Computed values

Task: estimate the r2SCAN+rVV10 result for ZnMe2 adsorbed on bare Si(100), with buckled dimers (p(2×2)) (coverage 0.85 per nm², reacted: split into ZnCH3 (on Si) and CH3 (on Si), 1 Zn-C bond opened).
Answer: shortest adsorbate–surface Zn–Si distance 2.33 Å and shortest adsorbate–surface C–Si distance 1.89 Å